Calculated properties

compound	symmetry	case	method	remark	result
Ge1 O8 Sn3	Immm	neutral Sn vacancy defect (VSn), Wyckoff 2a, (x, y, z) = (0, 0, 0), Sn-rich chemical potentials	r2SCAN meta-GGA	-	defect formation enthalpy ΔH_f 11.60 eV
Ba2 Ge1 O4	P21/c	H interstitial (H_i), at the chemical potential limit most favorable to the defect	r2SCAN with HSE06 band edges	-	defect formation energy at the valence band maximum (q = +1) -2.23 eV; defect formation energy at the valence band maximum (q = -1) 5.84 eV
Ga1 N1	-	Ba on the Ga site (BaGa)	DD-RSH-CAM	further charges may be stable	zero-phonon transition energy for electron capture by the q = 0 defect 1.86 eV; lattice reorganization energy λ (e⁻ capture, initial q = 0) 0.69 eV; average phonon energy ⟨ħω⟩ for electron trapping at a defect of charge 0 53 meV; lower limit on the Huang–Rhys factor for electron capture by a center of charge 0 13.1; classical NMP barrier (e⁻ capture, initial charge state 0) 0.49 eV; emission peak energy for radiative electron capture in charge state 0 1.17 eV
Ni2 Sn1 Tb2(100) surface	P4/mbm	top layer Tb, then Ni	r2SCAN meta-GGA	-	out-of-plane displacement of outer terbium atoms (positive away from the slab centre) -0.14 Å